First-principles data

Crystal	Space group	Case	Functional	Net spin on the atom (in its Voronoi cell) [electrons]
diamond cubic Si	Fd-3m	Au on Si's site next to C on Si's site, charge -1, spin 1, about C3v symmetry, nucleus: Si with 4 Si at 2.36 Å, 7.69 Å from the atom with the most spin, mean of 6 alike	DD-PBE0 on HSE06 geometries	0.015